Simulation summary

According to r²SCAN, TaVC2(11-20) surface (#166) (t_film = 7.7 Å) (remark: doubtful: it includes the strain energy of another functional's geometry) has a γ_surf of 3.41 J/m2. According to PBE, a substitutional S impurity at the C site (SC) in Hf5C2N3 (#12) (1 of 6 replaced) has a density of states within about 0.4 eV of the Fermi energy of 0.253 states/eV per atom. According to r²SCAN, GeSb2Te4 (R3m) has a calculated widest DOS gap near the Fermi level EF of 0.266 eV and a calculated E_gap (HOMO-LUMO) of 0.266 eV. According to PBE, the (11-20) surface of HfSiC2 (P3m1) (8.3 Å film) has an ionization energy of 3.62 eV. According to PBEsol, IrRu(11-20) surface (#166) (t_film = 5.4 Å) has a workfunction of 4.88 eV. At the PBE level, TlRbO(1 0 0) surface (#129) (t_film = 12.7 Å) shows an ionization energy of 3.39 eV. According to r²SCAN, a neutral missing P atom (VP) (site 2 of 2) in ordered InP0.6As0.4 (#8) (30-atom cell, chemical potentials of the pure elements) has a formation energy of 2.90 eV. According to rVV10, a 2D form of ordered ThSe0.5S2.5 (#6) (N = 2 layers) has an average electron effective mass of 0.35 m_0. According to PBE, a 2D form of HfSSe (#156) (thickness 1 layer) has an ionization energy of 5.74 eV. According to LDA, neutral C on the Si site (CSi) (next to 1 C) in Si2CGe (#160) (28-atom cell, chemical potentials of the pure elements) (remark: doubtful: it includes the strain energy of another functional's geometry) has a formation energy of 0.34 eV. According to PBE, magnesium metagermanate(0 0 1) surface (#12) (t_film = 5.9 Å) has a γ_surf of 0.84 J/m2. At the PBE+D3 level, AlGaInSb3(1 0 0) surface (#44) (t_film = 6.7 Å) (remark: doubtful: it includes the strain energy of another functional's geometry) shows a γ_surf of 0.61 J/m2.